Relaxed structures from a DFT study of the As vacancy at the As core of the Lomer edge dislocation in GaAs (F-43m)

They can include metastable forms and reference structures, such as a clean host or a free molecule. Learned potentials proposed many of the starting structures, and made any amorphous part.

The defect in the dipole's cell (As279Ga280, charge +1), relaxed in r2SCAN:
559
Lattice="19.9079 -20.1493 -2.0116 19.9108 20.1493 1.9971 0 0 16.0337" pbc="T T T"
Ga 19.971 -18.007 -0.013
As 22.055 -16.566 -0.01
As 18.094 -16.513 -0.011
Ga 24.432 -12.284 -0.01
Ga 20.442 -12.25 -0.009
Ga 16.548 -12.134 -0.007
Ga 12.632 -11.964 -0.02
As 26.509 -10.882 -0.011
As 18.535 -10.754 -0.007
As 22.453 -10.814 -0.01
As 10.609 -10.678 -0.005
As 14.641 -10.675 -0.01
Ga 8.633 -6.68 -0.004
Ga 12.595 -6.676 -0.007
Ga 16.493 -6.565 -0.007
Ga 20.36 -6.478 -0.01
Ga 24.367 -6.471 -0.011
Ga 28.451 -6.374 -0.011
Ga 32.57 -6.366 -0.006
As 10.613 -5.364 -0.005
As 6.727 -5.229 -0.004
As 14.5 -5.227 -0.006
As 18.349 -5.04 -0.009
As 22.308 -5.031 -0.01
As 26.342 -4.974 -0.008
As 34.686 -4.957 -0.007
As 30.511 -4.839 -0.004
Ga 9.399 -1.241 -0.005
Ga 11.833 -1.241 -0.005
Ga 5.562 -0.827 -0.003
Ga 15.673 -0.823 -0.007
Ga 1.558 -0.748 -0.003
Ga 19.683 -0.744 -0.008
Ga 23.716 -0.701 -0.008
Ga 37.356 -0.705 -0.022
Ga 27.803 -0.637 -0.01
Ga 33.301 -0.624 -0.019
Ga 32.292 2.902 1.614
Ga 35.963 2.197 1.95
As 19.568 -19.401 1.997
Ga 18.303 -15.096 1.996
Ga 22.266 -15.143 1.995
As 20.334 -13.675 1.996
As 24.349 -13.738 1.994
As 16.489 -13.518 1.997
Ga 18.529 -9.358 1.997
Ga 22.45 -9.368 1.994
Ga 26.492 -9.393 1.993
Ga 30.518 -9.398 1.993
Ga 10.614 -9.334 1.999
Ga 14.624 -9.33 1.998
As 8.605 -8.023 2
As 12.621 -8.018 1.998
As 16.575 -7.935 1.997
As 20.467 -7.9 1.995
As 24.457 -7.93 1.993
As 28.503 -7.872 1.992
Ga 10.614 -4.032 2
Ga 6.848 -3.869 2
Ga 14.383 -3.866 1.999
Ga 18.152 -3.627 1.996
Ga 22.115 -3.6 1.993
Ga 26.196 -3.516 1.996
Ga 34.841 -3.5 2
Ga 30.41 -3.348 2.004
As 8.79 -2.514 1.999
As 12.437 -2.515 2
As 5.125 -2.217 2.002
As 16.104 -2.215 1.997
As 20.037 -2.149 1.997
As 24.037 -2.12 1.996
As 37.009 -2.114 1.988
As 28.168 -1.995 2.023
As 32.808 -1.976 1.997
Ga 8.188 1.909 2.001
Ga 13.047 1.909 1.997
Ga 4.065 2.095 2.002
Ga 17.172 2.099 1.996
Ga 21.183 2.145 1.996
Ga 25.116 2.203 2.007
As 10.615 3.109 1.999
As 6.245 3.467 2.001
As 14.986 3.469 1.997
As 19.09 3.584 1.996
As 23.061 3.635 1.994
As 26.819 3.868 2.011
As 34.347 3.954 1.991
As 30.453 4.246 2.029
Ga 8.599 7.721 2
Ga 12.631 7.722 1.999
Ga 16.707 7.867 1.998
Ga 20.701 7.896 1.997
Ga 24.6 7.989 1.998
Ga 28.511 8.157 2.001
As 10.614 9.249 2
As 14.627 9.271 1.999
As 18.687 9.337 1.998
As 22.615 9.383 1.996
As 26.504 9.458 1.997
Ga 24.647 13.577 1.994
Ga 16.764 13.689 2.004
Ga 20.78 13.666 1.997
As 18.829 15.121 1.997
As 22.79 15.106 1.996
Ga 28.811 2.52 2.152
Ga 19.971 -18.006 4.006
As 22.054 -16.566 4
As 18.093 -16.512 4.003
Ga 24.432 -12.284 3.999
Ga 20.442 -12.249 4.001
Ga 16.548 -12.133 4.002
Ga 12.632 -11.964 4.017
As 26.509 -10.883 3.998
As 18.535 -10.754 4.001
As 22.452 -10.814 3.998
As 10.609 -10.678 4.004
As 14.64 -10.675 4.005
Ga 8.633 -6.68 4.004
Ga 12.595 -6.676 4.003
Ga 16.493 -6.565 4.002
Ga 20.36 -6.477 4
Ga 24.364 -6.471 3.998
Ga 28.444 -6.378 3.997
Ga 32.57 -6.367 3.996
As 10.612 -5.364 4.004
As 6.727 -5.229 4.004
As 14.499 -5.227 4.003
As 18.348 -5.039 4.001
As 22.307 -5.029 3.999
As 26.337 -4.975 3.997
As 34.69 -4.963 3.996
As 30.502 -4.846 3.996
Ga 9.397 -1.242 4.004
Ga 11.83 -1.24 4.004
Ga 1.554 -0.75 4.007
Ga 5.559 -0.827 4.006
Ga 15.668 -0.823 4.001
Ga 19.671 -0.743 4
Ga 23.693 -0.7 3.999
Ga 33.49 -0.728 3.995
Ga 37.359 -0.712 3.995
Ga 27.839 -0.476 3.998
As 7.751 0.529 4.006
As 13.474 0.53 4.002
As 3.683 0.693 4.008
As 17.54 0.696 4
As 21.561 0.743 3.999
As 25.571 0.805 3.998
As 35.464 0.855 3.994
As 29.612 1.158 3.997
Ga 10.616 4.635 4.004
Ga 6.406 4.909 4.006
Ga 14.827 4.911 4.002
Ga 18.88 5.007 4.001
Ga 22.848 5.048 4
Ga 26.684 5.259 3.997
Ga 34.368 5.345 3.995
Ga 30.563 5.598 3.996
As 8.581 6.216 4.004
As 12.649 6.217 4.003
As 16.791 6.414 4.002
As 20.812 6.474 4
As 24.679 6.608 3.998
As 28.518 6.808 3.997
As 32.546 6.868 3.995
Ga 14.638 10.761 4.004
Ga 18.687 10.782 4.002
Ga 22.615 10.778 3.999
Ga 26.516 10.807 3.998
As 16.676 12.225 4.004
As 20.675 12.243 4.001
As 24.565 12.208 3.998
As 12.624 12.284 4.006
Ga 19.029 16.547 4.002
Ga 22.991 16.517 4
As 21.104 17.999 3.999
Ga 28.809 2.519 5.84
As 19.572 -19.406 6.008
Ga 18.305 -15.094 6.011
Ga 22.266 -15.142 6.006
As 20.336 -13.673 6.005
As 24.35 -13.737 6.003
As 16.497 -13.508 6.011
Ga 18.527 -9.359 6.006
Ga 22.45 -9.368 6.003
Ga 26.492 -9.393 6.002
Ga 30.518 -9.397 6
Ga 10.611 -9.334 6.009
Ga 14.625 -9.33 6.011
As 8.604 -8.022 6.009
As 12.62 -8.02 6.007
As 16.576 -7.934 6.008
As 20.466 -7.901 6.004
As 24.457 -7.93 6.002
As 28.503 -7.872 6.002
Ga 10.614 -4.032 6.008
Ga 6.848 -3.87 6.009
Ga 14.383 -3.866 6.008
Ga 18.151 -3.627 6.005
Ga 22.115 -3.6 6.005
Ga 26.196 -3.516 5.998
Ga 34.841 -3.5 5.992
Ga 30.411 -3.348 5.989
As 8.79 -2.514 6.008
As 12.437 -2.515 6.008
As 5.125 -2.218 6.011
As 16.104 -2.215 6.005
As 20.037 -2.15 6.004
As 24.037 -2.12 6.001
As 37.01 -2.114 6.001
As 28.168 -1.994 5.972
As 32.809 -1.977 5.994
Ga 8.188 1.909 6.01
Ga 13.046 1.909 6.007
Ga 4.064 2.095 6.012
Ga 17.172 2.098 6.005
Ga 21.183 2.145 6.003
Ga 25.115 2.202 5.99
Ga 35.963 2.197 6.038
As 10.614 3.109 6.008
As 6.245 3.467 6.01
As 14.986 3.469 6.007
As 19.09 3.584 6.005
As 23.061 3.635 6.005
As 26.818 3.868 5.984
As 34.346 3.954 6
As 30.453 4.246 5.963
Ga 8.598 7.72 6.009
Ga 12.63 7.721 6.008
Ga 16.707 7.867 6.006
Ga 20.701 7.896 6.004
Ga 24.6 7.989 5.999
Ga 28.511 8.157 5.993
As 10.614 9.248 6.008
As 14.627 9.27 6.007
As 18.687 9.337 6.006
As 22.615 9.383 6.002
As 26.504 9.457 6
Ga 24.648 13.577 6.003
Ga 16.766 13.685 6.007
Ga 20.78 13.666 6.005
As 18.83 15.119 6.005
As 22.791 15.106 6.004
Ga 32.291 2.902 6.376
Ga 19.965 -18.004 8.013
As 22.053 -16.566 8.009
As 18.086 -16.511 8.012
Ga 24.432 -12.283 8.007
Ga 20.442 -12.248 8.009
Ga 16.547 -12.133 8.019
Ga 12.623 -11.987 8.008
As 26.509 -10.882 8.006
As 18.534 -10.753 8.011
As 22.453 -10.813 8.007
As 10.61 -10.683 8.01
As 14.63 -10.686 8.009
Ga 8.632 -6.681 8.014
Ga 12.594 -6.677 8.011
Ga 16.493 -6.566 8.013
Ga 20.36 -6.478 8.009
Ga 24.367 -6.47 8.006
Ga 28.451 -6.374 8.004
Ga 32.57 -6.366 7.998
As 10.612 -5.365 8.012
As 6.727 -5.23 8.014
As 14.499 -5.228 8.012
As 18.349 -5.04 8.01
As 22.308 -5.031 8.008
As 26.342 -4.974 8.002
As 34.687 -4.958 7.998
As 30.512 -4.838 7.997
Ga 9.399 -1.241 8.013
Ga 11.832 -1.24 8.012
Ga 5.562 -0.826 8.015
Ga 15.673 -0.823 8.01
Ga 1.558 -0.748 8.018
Ga 19.683 -0.744 8.008
Ga 23.717 -0.702 8.005
Ga 37.357 -0.705 8.011
Ga 27.803 -0.635 8.004
Ga 33.301 -0.624 8.01
As 7.753 0.529 8.014
As 13.478 0.529 8.01
As 3.687 0.692 8.017
As 17.548 0.694 8.008
As 21.578 0.743 8.007
As 25.613 0.814 8.002
As 35.46 0.816 8.023
As 29.248 1.346 7.985
As 31.73 1.28 8.048
Ga 10.616 4.635 8.012
Ga 6.406 4.91 8.014
Ga 14.827 4.911 8.011
Ga 18.88 5.007 8.009
Ga 22.845 5.048 8.006
Ga 26.689 5.259 7.978
Ga 34.393 5.334 8.034
Ga 30.511 5.562 7.992
As 8.582 6.216 8.013
As 12.649 6.217 8.012
As 16.791 6.414 8.011
As 20.81 6.474 8.009
As 24.678 6.604 7.997
As 28.505 6.822 7.999
As 32.526 6.821 7.997
Ga 14.638 10.761 8.01
Ga 18.687 10.782 8.01
Ga 22.615 10.778 8.006
Ga 26.517 10.805 8.004
As 16.676 12.225 8.01
As 20.675 12.243 8.008
As 24.566 12.207 8.006
As 12.624 12.284 8.01
Ga 19.03 16.546 8.01
Ga 22.991 16.517 8.009
As 21.104 17.999 8.01
As 19.567 -19.407 10.013
Ga 18.301 -15.089 10.013
Ga 22.265 -15.141 10.012
As 20.335 -13.672 10.012
As 24.35 -13.737 10.011
As 16.477 -13.523 10.014
Ga 18.528 -9.357 10.014
Ga 22.45 -9.368 10.011
Ga 26.495 -9.392 10.01
Ga 30.521 -9.396 10.008
Ga 10.613 -9.34 10.016
Ga 14.618 -9.339 10.014
As 8.604 -8.026 10.017
As 12.618 -8.022 10.015
As 16.571 -7.94 10.014
As 20.467 -7.9 10.013
As 24.458 -7.93 10.01
As 28.507 -7.87 10.009
Ga 10.615 -4.032 10.016
Ga 6.848 -3.869 10.017
Ga 14.384 -3.865 10.015
Ga 18.155 -3.626 10.013
Ga 22.121 -3.598 10.011
Ga 26.203 -3.525 10.009
Ga 34.837 -3.514 10.01
Ga 30.495 -3.357 10.007
As 8.791 -2.514 10.016
As 12.438 -2.515 10.017
As 5.125 -2.217 10.019
As 16.106 -2.215 10.014
As 20.042 -2.149 10.012
As 24.048 -2.12 10.01
As 37.005 -2.121 10.01
As 28.206 -2.026 10.012
As 32.831 -2.019 10.005
Ga 8.189 1.909 10.018
Ga 13.048 1.909 10.015
Ga 4.064 2.096 10.021
Ga 17.174 2.097 10.013
Ga 21.184 2.143 10.012
Ga 25.119 2.196 10.007
Ga 35.942 2.215 10.024
Ga 28.78 2.673 10.002
Ga 32.252 2.683 10.034
As 10.616 3.109 10.017
As 6.245 3.467 10.018
As 14.988 3.468 10.015
As 19.092 3.584 10.014
As 23.062 3.632 10.012
As 26.761 3.924 10.009
As 34.282 3.925 10.011
As 30.516 4.271 10.005
Ga 8.599 7.721 10.017
Ga 12.631 7.722 10.016
Ga 16.707 7.867 10.014
Ga 20.7 7.896 10.013
Ga 24.6 7.987 10.001
Ga 28.509 8.158 10.007
As 10.614 9.249 10.016
As 14.627 9.272 10.015
As 18.686 9.337 10.014
As 22.615 9.382 10.008
As 26.502 9.457 10.007
Ga 24.648 13.575 10.011
Ga 16.764 13.689 10.009
Ga 20.781 13.665 10.013
As 18.83 15.12 10.014
As 22.791 15.105 10.013
Ga 19.965 -18.004 12.014
As 22.053 -16.567 12.016
As 18.087 -16.511 12.013
Ga 24.433 -12.283 12.015
Ga 20.443 -12.248 12.016
Ga 16.547 -12.133 12.009
Ga 12.623 -11.987 12.022
As 26.51 -10.881 12.014
As 18.534 -10.754 12.016
As 22.453 -10.813 12.015
As 10.61 -10.683 12.023
As 14.63 -10.686 12.02
Ga 8.633 -6.681 12.02
Ga 12.595 -6.677 12.019
Ga 16.494 -6.565 12.016
Ga 20.362 -6.476 12.017
Ga 24.368 -6.472 12.015
Ga 28.458 -6.375 12.014
Ga 32.578 -6.372 12.013
As 10.612 -5.365 12.02
As 6.728 -5.23 12.021
As 14.5 -5.228 12.019
As 18.35 -5.039 12.016
As 22.311 -5.029 12.016
As 26.346 -4.977 12.014
As 34.695 -4.97 12.013
As 30.521 -4.846 12.013
Ga 9.4 -1.241 12.02
Ga 11.833 -1.24 12.021
Ga 5.562 -0.826 12.023
Ga 15.674 -0.823 12.018
Ga 1.555 -0.747 12.024
Ga 19.685 -0.744 12.017
Ga 23.717 -0.703 12.016
Ga 37.343 -0.699 12.011
Ga 27.798 -0.626 12.014
Ga 33.247 -0.623 12.013
As 7.753 0.528 12.022
As 13.479 0.529 12.019
As 3.686 0.692 12.024
As 17.55 0.694 12.017
As 21.579 0.743 12.016
As 25.612 0.813 12.016
As 35.443 0.814 12.011
As 29.271 1.336 12.013
As 31.757 1.324 12.013
Ga 10.616 4.635 12.021
Ga 6.407 4.91 12.023
Ga 14.828 4.911 12.019
Ga 18.879 5.007 12.018
Ga 22.844 5.047 12.017
Ga 26.67 5.296 12.015
Ga 34.37 5.309 12.012
Ga 30.519 5.573 12.014
As 8.582 6.217 12.021
As 12.649 6.218 12.02
As 16.79 6.415 12.019
As 20.809 6.474 12.018
As 24.66 6.623 12.015
As 28.509 6.827 12.014
As 32.529 6.83 12.012
Ga 14.638 10.763 12.018
Ga 18.686 10.784 12.016
Ga 22.618 10.773 12.016
Ga 26.517 10.802 12.015
As 16.675 12.229 12.016
As 20.677 12.241 12.017
As 24.567 12.205 12.015
As 12.626 12.286 12.017
Ga 19.026 16.548 12.02
Ga 22.991 16.517 12.017
As 21.104 17.997 12.018
As 19.572 -19.406 14.019
Ga 18.305 -15.095 14.015
Ga 22.266 -15.142 14.019
As 20.336 -13.674 14.02
As 24.35 -13.737 14.019
As 16.497 -13.508 14.018
Ga 18.528 -9.36 14.021
Ga 22.451 -9.368 14.019
Ga 26.495 -9.392 14.019
Ga 30.521 -9.396 14.019
Ga 10.611 -9.334 14.023
Ga 14.626 -9.33 14.018
As 8.604 -8.022 14.026
As 12.62 -8.02 14.023
As 16.576 -7.934 14.021
As 20.467 -7.902 14.02
As 24.458 -7.93 14.019
As 28.507 -7.87 14.019
Ga 10.615 -4.032 14.024
Ga 6.848 -3.869 14.025
Ga 14.384 -3.866 14.023
Ga 18.154 -3.627 14.021
Ga 22.12 -3.598 14.02
Ga 26.203 -3.526 14.019
Ga 34.837 -3.514 14.015
Ga 30.495 -3.357 14.02
As 8.791 -2.514 14.024
As 12.438 -2.516 14.025
As 5.126 -2.218 14.027
As 16.106 -2.215 14.022
As 20.042 -2.15 14.021
As 24.048 -2.119 14.021
As 37.005 -2.121 14.012
As 28.206 -2.027 14.016
As 32.831 -2.019 14.02
Ga 8.189 1.909 14.026
Ga 13.048 1.909 14.023
Ga 4.064 2.096 14.027
Ga 17.174 2.097 14.021
Ga 21.184 2.143 14.021
Ga 25.119 2.196 14.025
Ga 35.942 2.215 13.997
Ga 28.78 2.673 14.025
Ga 32.251 2.684 13.993
As 10.616 3.109 14.025
As 6.245 3.467 14.026
As 14.989 3.469 14.023
As 19.092 3.584 14.022
As 23.062 3.632 14.022
As 26.761 3.924 14.02
As 34.282 3.925 14.014
As 30.515 4.271 14.022
Ga 8.6 7.722 14.025
Ga 12.631 7.723 14.024
Ga 16.706 7.869 14.023
Ga 20.698 7.898 14.021
Ga 24.6 7.987 14.029
Ga 28.509 8.158 14.02
As 10.615 9.251 14.025
As 14.627 9.274 14.024
As 18.685 9.341 14.022
As 22.615 9.383 14.024
As 26.502 9.458 14.023
Ga 24.649 13.575 14.02
Ga 16.768 13.683 14.024
Ga 20.782 13.664 14.021
As 18.832 15.117 14.022
As 22.792 15.104 14.021
As 7.753 0.528 16.03
As 13.478 0.529 16.027
As 3.687 0.692 16.032
As 17.548 0.694 16.026
As 21.577 0.743 16.025
As 25.613 0.813 16.03
As 35.46 0.816 15.998
As 29.247 1.344 16.042
As 31.73 1.28 15.977
Ga 10.616 4.635 16.029
Ga 6.407 4.91 16.03
Ga 14.827 4.912 16.027
Ga 18.879 5.008 16.026
Ga 22.844 5.048 16.026
Ga 34.394 5.334 15.991
Ga 30.511 5.564 16.034
As 8.582 6.217 16.029
As 12.649 6.218 16.028
As 16.79 6.415 16.027
As 20.809 6.475 16.025
As 24.678 6.604 16.033
As 28.504 6.822 16.029
As 32.526 6.821 16.027
Ga 14.638 10.763 16.03
Ga 18.686 10.784 16.029
Ga 22.615 10.778 16.026
Ga 26.517 10.805 16.026
As 16.675 12.229 16.031
As 20.675 12.243 16.027
As 24.566 12.207 16.025
As 12.626 12.286 16.032
Ga 19.026 16.548 16.025
Ga 22.991 16.517 16.025
As 21.104 17.997 16.024
Ga 26.689 5.26 16.051
